DFT results

With DD-RSH-CAM, we obtain for Er on Zr's site in ZrSiO4 (I41/amd) a d_min(Er–O), q = +1 of 2.15 Å, an Er off-site displacement, q = +1 of 0.22 Å, a d_min(Er–O), q = 0 of 2.16 Å, an Er off-site displacement, q = 0 of 0.12 Å, a d_min(Er–O), q = -1 of 2.24 Å and an Er off-site displacement, q = -1 of 0.00 Å.